Simulation summary

Ba₄BiSbO (space group I4mm) was studied in r²SCAN and r²SCAN+rVV10 (remark: signs depend on the cell's orientation), where its ionic Pockels tensor component r33^ion equals -2.00 pm/V, its ionic Pockels tensor component r51^ion equals 3.02 pm/V and its ionic Pockels tensor component r13^ion equals 2.08 pm/V.

jeppeite (potassium hexatitanate) (space group C2/m) (at T = 300 K) was studied in r2SCAN meta-GGA, where its intragrain lattice thermal conductivity along a for a grain size of 100 nm equals 2.0 W/m-K, its κL ∥ b (within one 100 nm grain) equals 4.6 W/m-K and its intragranular κ_lat along the c axis (grain size 100 nm) equals 3.1 W/m-K.

Within r²SCAN+U, the strontium cobalt fluoride SrCo₂F₆ (space group P-31m) is found to have a hull distance of 27 meV/atom and a mass density of 4.11 g/cm3.

the scandium copper oxide Sc₃CuO (space group Cmcm) was studied in r2SCAN meta-GGA, where its critical temperature for superconductivity with Coulomb parameter μ* = 0.10 equals 2.8 K and its critical temperature for superconductivity with Coulomb parameter μ* = 0.16 equals 0.86 K.

Within r2SCAN meta-GGA, Nd2MgTiO6 (space group P21/c) (at 600 K) is found to have a phonon frequency at 50% of cumulative κ_lat (grain size 100 nm) of 66 cm-1 and a phonon frequency at 90% of cumulative κ_lat (grain size 100 nm) of 304 cm-1.

Within r2SCAN meta-GGA, Cu₂BeGeS₄ (space group I-42m) is found to have an orientation-averaged linear expansion coefficient α(300 K) of 9.6 ×10⁻⁶ K⁻¹, a mean αL (300–1000 K) of 11.0 ×10⁻⁶ K⁻¹, an αL (full QHA, 300 K) of 10.0 ×10⁻⁶ K⁻¹, a thermodynamic Gruneisen parameter (300 K) of 1.19, a thermal pressure coefficient at 300 K of 2.5 MPa/K and a volumetric expansion from zero-point vibrations relative to the static lattice of 0.75 % of volume.

Within r2SCAN meta-GGA, green phase BaDy₂CuO₅ (at T = 300 K) is found to have a 50% quantile of the κL-weighted phonon frequency distribution of 50 cm-1 and a 90% quantile of the κL-weighted phonon frequency distribution of 142 cm-1.

Within r2SCAN meta-GGA, Ba₂Y(CO₃)₂F₃ (space group Pbcn) is found to have a root mean square displacement (RMSD) of Ba along the crystallographic a axis at 298 K of 0.096 angstrom, a root-mean-square displacement of barium atoms along b at 298 K of 0.089 angstrom, an rms thermal displacement of Ba atoms parallel to c at 298 K of 0.083 angstrom, a root mean square displacement (RMSD) of Y along the crystallographic a axis at 298 K of 0.077 angstrom, a root-mean-square displacement of yttrium atoms along b at 298 K of 0.084 angstrom and an rms thermal displacement of Y atoms parallel to c at 298 K of 0.075 angstrom.

Within r²SCAN+rVV10, the barium lutetium indium selenide Ba₂LuInSe₅ (space group Cmc2₁) (at T = 300 K) is found to have a phonon thermal conductivity of 1.7 W/m-K, a κ_lat without phonon-isotope scattering of 1.8 W/m-K, a lattice thermal conductivity including grain-boundary scattering (100 nm grains) of 1.3 W/m-K, a thermal diffusivity α (lattice only) of 1.3 mm²/s, a CV of 1.37 MJ/(m³ K) and a heat-capacity-weighted anharmonic phonon linewidth as a percentage of frequency of 1.4.

Conduction electrons in tetragonal double perovskite Sr₂GaSbO₆ was studied in r²SCAN + spin-orbit coupling, where its thermopower at 600 K for a doping level of 1e+18 cm⁻³ equals -429 uV/K, its thermopower at 600 K for a doping level of 1e+19 cm⁻³ equals -236 uV/K and its thermopower at 600 K for a doping level of 1e+20 cm⁻³ equals -83 uV/K.

Within r2SCAN meta-GGA, the zinc indium aluminum sulfide ZnInAlS₄ (space group I-4) (at T = 600 K) is found to have an intragrain lattice thermal conductivity along a for a grain size of 100 nm of 2.4 W/m-K, a κL ∥ b (within one 100 nm grain) of 2.4 W/m-K and an intragranular κ_lat along the c axis (grain size 100 nm) of 2.8 W/m-K.

Within r2SCAN meta-GGA, zinc-blende aluminum nitride is found to have an average on-site force constant of Al of 353 N/m and an average on-site force constant of N of 347 N/m.

P-type conduction in silver scandium selenide AgScSe₂ (space group P-3m1) was studied in r²SCAN + spin-orbit coupling (remark: The undoped crystal's own electrons and holes change the coefficient by 10 μV/K or more up to 10¹⁸ per cm³ at 900 K, and the second set's often at heavier doping and lower temperature too. Those values hang on the gap, and on giving electrons and holes the same relaxation time. r2SCAN usually makes a gap too narrow. HSE06 gives these bands a gap of 1.38 eV), where its thermopower at 900 K for a doping level of 1e+18 cm⁻³ equals 482 uV/K, its thermopower at 900 K for a doping level of 1e+19 cm⁻³ equals 430 uV/K, its thermopower at 900 K for a doping level of 1e+20 cm⁻³ equals 274 uV/K and its thermopower at 900 K for a doping level of 1e+21 cm⁻³ equals 154 uV/K.

Within r2SCAN meta-GGA, Ag₃NSeO₃ (space group R3c) is found to have a highest polar longitudinal optical phonon frequency of 794 cm-1.

Within r2SCAN meta-GGA, Hf(P₂S₆)₂ (space group I4₁/a) is found to have an rms vibrational amplitude of hafnium along a single axis at T = 298 K of 0.112 angstrom, an rms vibrational amplitude of phosphorus along a single axis at T = 298 K of 0.123 angstrom and an rms vibrational amplitude of sulfur along a single axis at T = 298 K of 0.149 angstrom.

Within r2SCAN meta-GGA, the barium indium oxide Ba₃In₂O₆ (space group I4/mmm) is found to have an average frequency weighted by the Ba partial VDOS of 100 cm-1, an average frequency weighted by the In partial VDOS of 179 cm-1 and an average frequency weighted by the O partial VDOS of 322 cm-1.

Within r2SCAN meta-GGA, the yttrium zinc nitride YZn₃N₃ (space group P6₃/mmc) is found to have a maximum phonon frequency of 627 cm-1, a first moment of the normalized phonon density of states of 301 cm-1, a Debye characteristic temperature from the first moment of the phonon spectrum of 577 K, a largest phonon band gap of 29 cm-1, a vibrational energy at 0 K of 55.9 meV/atom and a heat capacity per unit mass at constant volume and 298 K of 0.436 J/(g K).

Within r²SCAN+U and HSE06, nickel orthotellurate (space group R3) is found to have a C11 of 313 GPa, a C12 of 138 GPa, a C13 of 118 GPa, a C33 of 275 GPa, a C44 of 85.5 GPa and a C14 of 3.9 GPa.

Within PBEsol + spin-orbit coupling, zirconium triiodide (space group P6₃/mcm) is found to have a plasma frequency along the a axis of 1.1 eV and a plasma frequency ωp along c of 3.5 eV.

ZnTa2O6 (space group P321) was studied in r2SCAN meta-GGA, where its average on-site force constant of Zn equals 142 N/m, its average on-site force constant of Ta equals 490 N/m and its average on-site force constant of O equals 229 N/m.

Within r2SCAN meta-GGA, the barium scandium oxide Ba₃Sc₄O₉ (space group R-3) is found to have an αV/3 at 1000 K of 12.1 ×10⁻⁶ K⁻¹ and an αV/3 at 1300 K of 12.2 ×10⁻⁶ K⁻¹.

the lanthanum zinc sulfide La₂ZnS₄ (space group Pnma) was studied in r²SCAN+rVV10, where its average on-site force constant of La equals 120 N/m, its average on-site force constant of Zn equals 101 N/m and its average on-site force constant of S equals 100 N/m.

Within r²SCAN+U, Na2NiInF7 (space group Pnma) is found to have an average frequency weighted by the Na partial VDOS of 177 cm-1, an average frequency weighted by the Ni partial VDOS of 248 cm-1, an average frequency weighted by the In partial VDOS of 179 cm-1 and an average frequency weighted by the F partial VDOS of 288 cm-1.

Sr2CrWO6 (space group P21/c) was studied in r²SCAN+U and HSE06, where its low-frequency dielectric constant equals 21.3.